Task: estimate the DD-r²SCANH with spin-orbit coupling result for Pd4Te3Cl4 (No. 2).
Answer: calculated band-gap energy 1.31 eV

Task: estimate the evGW0 result for GaSiSe (No. 166).
Answer: calculated band-gap energy 2.07 eV